Simulation summary

YCuSn (space group P63mc) was studied in DFT-HSE06, where its volume equals 21.6 Å³ per atom.
magnesium cadmium zinc selenide (Mg3CdZn4Se8) (space group P3m1) was studied in PET-OMAD-S (machine-learned potential), where its formation energy equals -0.84 eV per atom.